DFT results

Calculations on a Cd atom occupying a Si lattice site (Cd_{Si}) in 4H-silicon carbide (4H polytype, hexagonal (h) Si site, charge +1, 3 unpaired electrons, no free-carrier scattering, 1e20 defects/cm³, averaged over directions) with PBEsol (partly with r2SCAN force constants) + T-matrix and Boltzmann transport (remark: the same calculation in r2SCAN missed its lab check on dopants that give free carriers; the defect's scattering is probably a little low; leaves out scattering by the defect's spin or reorientation; from a small supercell, whose images affect the defect strongly; sensitive to a small gap between the defect's levels) yield a lattice thermal conductivity at 300 K (with only the defect's force-constant change) of 222 W/(m K).
Calculations on the surface reaction CH3OH* → CH3O* + H* over Ru(10-15) at a Me-amd coverage of 2.4 per nm² (1.69 nm² cell, Me-amd: N,N'-dimethylacetamidinate) with RPBE//rev-vdW-DF2 (remark: any barrier to entering the layer is left out) yield an energy of the transition state relative to the gas-phase reactant of 0.98 eV.